Computed values

With r²SCAN+rVV10, we obtain for H2 adsorbed on a full inhibitor layer of hexamethyldisilazane (bound by SiMe3(NHSiMe3) + H* → SiC3H9* + SiC3H11N; 0.7 per nm²) on methyl-terminated amorphous SiO2 with residual OH (2.8 Si-CH3 and 1.4 OH per nm²), a model of SiOCH (surface cell area 1.45 nm²) (remark: one patch of a glass that a learned potential made; the slab may have a lower form) a minimum interatomic distance between H of the adsorbed molecule and O of the substrate surface of 2.69 Å and a net Bader charge on the adsorbed molecule of 0.00 e.